Calculated properties

r²SCAN predicts that Mg2Pt4Pd2B (1 0 1) [I4/mmm] (t_film = 18.6 Å) has a surface energy σ of 1.72 J/m^2.
GGA-PBEsol predicts that the (010) surface of Mg4La2PtCu [Amm2] (10.8 Å film) has a surface energy σ of 1.05 J/m^2.
r²SCAN gives CaSe2O5 (0 0 1) [C2/c] (t_film = 10.7 Å) a surface energy σ of 0.25 J/m^2.
r²SCAN+SOC predicts that Ti3TaMo8 (0 0 1) [Immm] (t_film = 9.5 Å) (remark: doubtful: it includes the strain energy of another functional's geometry) has a surface energy σ of 3.77 J/m^2.
GGA-PBEsol predicts that the (010) surface of Ti2Pd3 [Cmcm] (4.7 Å film) has a surface energy σ of 1.75 J/m^2.
GGA-PBEsol gives the (001) surface of AgBO2 [C2/c] (5.7 Å film) a surface energy σ of 0.71 J/m^2.
HSE predicts that CaYS2 (1 1 0) [P4/mmm] (t_film = 11.0 Å) (remark: doubtful: it includes the strain energy of another functional's geometry) has a surface energy σ of 0.57 J/m^2.
HSE predicts that LaTlSeTe (11-20) [R3m] (t_film = 4.5 Å) has a surface energy σ of 0.38 J/m^2.
HISS gives ordered CoGa0.75Al0.25 (1 1 0) [P4/mmm] (t_film = 4.0 Å) (remark: doubtful: it includes the strain energy of another functional's geometry) a surface energy σ of 0.51 J/m^2.
TM predicts that CaHfIr (1 0 0) [P4/nmm] (t_film = 11.2 Å) (remark: doubtful: it includes the strain energy of another functional's geometry) has a surface energy σ of 1.47 J/m^2.
PET-OMat-S (machine-learned potential) predicts that the (001) surface of Bi3Te2Se2 [C2/m] (14.8 Å film) has a surface energy σ of 0.13 J/m^2.
r²SCAN+D3(BJ) gives AgInSe2 (11-20) [R3m] (t_film = 4.3 Å) a surface energy σ of 0.31 J/m^2.
HSE predicts that Pd6InBi2 (10-10) [P-62m] (t_film = 19.5 Å) (remark: doubtful: it includes the strain energy of another functional's geometry) has a surface energy σ of 0.99 J/m^2.
GGA-PBEsol predicts that BaSrRhO3 (1 0 0) [C2/m] (t_film = 13.0 Å) has a surface energy σ of 0.59 J/m^2.
MS2 gives CrFeSi (1 1 0) [F-43m] (t_film = 16.8 Å) (remark: doubtful: it includes the strain energy of another functional's geometry) a surface energy σ of 3.09 J/m^2.
HSE gives MoNi8 (1 0 0) [I4/mmm] (t_film = 11.2 Å) (remark: doubtful: it includes the strain energy of another functional's geometry) a surface energy σ of 2.45 J/m^2.